DFT results

According to r²SCAN-D4/SMD//B3LYP-D4 with no outer waters, the aqueous conversion of [Ba(H3SiO4)(H2O)7]⁺ (dodecahedral, singlet, ligand bound by 1 OH, protonated at O ×2 and coordinated O) to [Ba(H3SiO4)(H2O)6]⁺ (pentagonal bipyramidal, singlet, ligand bound by 1 O, protonated at O ×3) (balanced by liquid water; ligand, in any protonation state: silicate) (remark: not checked against measurements) has a standard Gibbs energy change at 25 °C of 8.5 kJ/mol.
At the r²SCAN ΔSCF level, an O atom (neighbours Ga at 1.82 Å (which has 4 O), In at 2.16 Å (6 O), In at 2.28 Å (4 O); 2.71 Å from the defect) at interstitial H (charge -1; as H on metal; nearest metals In at 1.7 Å, Ga at 2.9 Å, In at 2.9 Å, Ga at 3.4 Å and Ga at 3.5 Å) in amorphous InGaZnO4 of low density (5.53 g/cm³) (remark: not checked against measurements; a learned potential made the glass; usually not the lowest form at this charge; includes a lasting rearrangement of the glass; without the cell's charged background, about 0.2 eV higher per unit of positive charge) shows a core-level O 1s binding-energy shift (relative to its element's mean in the defect-free film) of -0.63 eV.
According to DD-RSH-CAM, the lithium interstitial in hafnia in #137 (remark: the carriers may be the host's own; a lower state may be missing; a further charge may be stable; this method missed its lab check) has an only stable charge of 1 e.
At the GGA-PBEsol level, the (001) twin boundary in the monoclinic phase of ZrO2 (remark: not checked against measurements; may depend on the cell's size) shows a work of separation of 2.64 J/m².
According to r²SCAN + T-matrix and Boltzmann transport, the molybdenum interstitial in 4H-silicon carbide (4H structure with 1e20 cm⁻³ charge-neutral defects, mean over crystal directions) (remark: this method missed its lab check) has a lattice thermal conductivity at 300 K (free paths limited by boundaries to 20 nm) of 20.3 W/(m K), a lattice thermal conductivity at 300 K (free paths limited by boundaries to 100 nm) of 37.4 W/(m K) and a lattice thermal conductivity at 300 K (free paths limited by boundaries to 1000 nm) of 64.0 W/(m K).
According to TASK on r²SCAN geometries, InAs (F-43m) with 6.25% of the As atoms replaced by C (1.1×10²¹ cm⁻³) (periodic dopant array, charge state q = 0, cell fixed to the undoped r2SCAN+rVV10 lattice, no SOC) (remark: the same calculation in HSE06 missed its lab check) has a rise of the absorption edge (undoped host with as many holes in rigid bands) of 0.574 eV, an optical effective mass (undoped host with as many holes in rigid bands) of 0.484 m_e and a unscreened plasma energy (undoped host with as many holes in rigid bands) of 1.78 eV.
According to RPBE ΔSCF on r²SCAN+rVV10 geometries, an O atom (bonded to H and O, and to Cu of the surface) of intact adsorbed H2O2 on adsorbate-free Cu (111) facet (adsorption density 1.14 nm⁻²) (remark: not checked against measurements; at best metastable, as a reacted form is lower) has a core-level O 1s binding-energy shift (relative to O bonded to H and O in gaseous H2O2, after adding the adsorbate-free surface's work function) of -3.28 eV.
At the B3LYP-D4/C-PCM level, the aqueous cleavage of the Si-N bond of Si(NH2)2F-NHSiH3 (a cluster model of silicon nitride) by HF (6 further explicit waters, etchant at 1 mol/L, associative path) (remark: this method missed its lab check; probably overstates the barrier, as another protonated group would leave first; ωB97M-V's Si-N barriers are far below those from measured etch rates) shows a Gibbs energy rise at 25 °C (between the two points that set ωB97M-V's barrier) of 57.2 kJ/mol.
At the harmonic transition-state theory on optB88-vdW//rev-vdW-DF2 level, the elementary step SiH3OC(CH3)(CHC(CH3)(O))* → SiH2OC(CH3)(CHC(CH3)(O))* + H* over the Ir(211) slab (remark: the same calculation in rev-vdW-DF2 missed its lab check on barriers; it probably has a faster way to split; the saddle is mainly another motion than the bond's breaking) shows a log10 of the reaction probability per collision from the gas (300 °C) of 0.0.
At the rev-vdW-DF2//r²SCAN+rVV10 level, the reaction MoCl5 → MoCl4* + Cl* at a full inhibitor layer of acetylacetone (enol) (bound by Hacac + OH* → C5H7O2* + H2O; 3.1 per nm²) on a-Ta2O5 with a surface OH coverage of 4.7 per nm² (1.27 nm² periodic slab model) (remark: not checked against measurements; a product has no bond to the surface, and might desorb; a surface atom is drawn up, over an unknown barrier; one patch of a glass that a learned potential made; other bonds change too; the slab has a lower form) shows a reaction energy (from the separated reactants to the adsorbed products) of -2.23 eV.
According to HSE06 ΔSCF on r²SCAN geometries, the complex formed by a carbon-on-aluminum substitution and the oxygen self-interstitial in sapphire (aluminum oxide) (charge -3, atom: C with 2 O at 1.25 to 1.28 Å and 1 Al at 1.86 Å, part of the defect) (remark: such values missed their lab check) has a core-level C 1s binding-energy shift (relative to C on Al's site at charge +1) of -6.24 eV.
According to HSE, a copper-on-gallium substitution in monoclinic gallium(III) oxide (lowest formation energy configuration for each q) (remark: the supercell may bias an open shell's anisotropy; not checked against measurements) has a transition level above the valence band top at a hydrostatic volume change of -1.5% (+1/0) of 0.300 eV, a transition level above the valence band top at a hydrostatic volume change of +1.5% (+1/0) of 0.366 eV, a transition level above the valence band top at -2% biaxial strain in the (001) plane (+1/0) of 0.186 eV, a transition level above the valence band top at +2% biaxial strain in the (001) plane (+1/0) of 0.413 eV, a transition level above the valence band top at -1% strain under uniaxial stress along [100] (+1/0) of 0.293 eV and a transition level above the valence band top at +1% strain under uniaxial stress along [100] (+1/0) of 0.374 eV.